Calculated properties

BeMg₃Se₄ [#215] was studied in DFT-HSE06, where its average electron effective mass equals 0.21 mₑ.